First-principles data

At the DFT-HSE06 level, C7H8ClNO3S (Cc) shows a calculated E_gap of 5.10 eV.
According to DFT-r2SCAN, ZrNiCd (Cmcm) has a size of the Ni NMR quadrupolar coupling CQ of 25.9 MHz, a frequency of the uppermost Ni NQR line of 13.0 MHz, an electric field gradient Vzz at Cd of -10.2 ×10²¹ V/m² and an EFG asymmetry (Cd) of 0.43.
At the DFT-r2SCAN level, Sc3Rh4P4 (Immm) shows an interband imaginary permittivity ε″ at 3 eV of 16 and an interband imaginary permittivity ε″ at 5 eV of 8.7.
At the DFT-r2SCAN level, Hf5Ga2Bi (I4/mcm) shows an interband imaginary permittivity ε″ at 0.5 eV of 70, an interband imaginary permittivity ε″ at 0.75 eV of 38, an interband imaginary permittivity ε″ at 1 eV of 27, an interband imaginary permittivity ε″ at 1.25 eV of 16, an interband imaginary permittivity ε″ at 1.5 eV of 14 and an interband imaginary permittivity ε″ at 2 eV of 16.